Simulation summary

clean Ni(111) single-crystal surface, ordered monolayer of the amine C8H19N (R-NH2 → RNH2*, R = octyl), Γ = 4.81 molecules nm⁻², 1/cell | r2SCAN+rVV10 on rev-vdW-DF2 geometries (remark: not checked against measurements; uncertain by about 0.2 μB) | spin moment change Δms of the FM slab on coating -0.3 μB per molecule